DFT results

Compound  Symmetry  Case  Functional  Remark  Result  experiment
TaMnPt2  I4/mmm  -  PET-OMat-S (machine-learned potential)  -  E_f -0.59 eV atom⁻¹  -
V4SiSe8  F-43m  -  HSE06 hybrid DFT  -  net spin moment 0.36 μB/atom  -
NbScC2 (11-20) surface  P6_3/mmc, no. 194  4.8 Å thin film  r2SCAN+rVV10  -  electronic density of states near the Fermi level (within about 0.2 eV) 0.479 states/eV per atom  -
InSn3Se4  P4/mmm  (110) surface, 14.8 Å film  GGA-PBEsol  -  vacuum work function 4.17 eV  -
Al2Zn3Pd2  C2/m, no. 12  -  vdW-DF-cx  without LO-TO splitting  ω_max(Γ) 364 cm⁻¹  -
alpha-Li2O  -  -  HSE06 hybrid DFT  -  theoretical bandgap 6.66 eV  band gap = 8.0 eV (single crystal)
Zn3MgSe3Te (11-20) surface  P3m1, no. 156  8.2 Å thin film  r2SCAN meta-GGA  -  surface formation energy 0.34 J/m²  -
BiZnSrH  P3m1, no. 156  -  DFT-LDA  -  hole effective mass (harmonic mean over directions) 0.050 m_0  -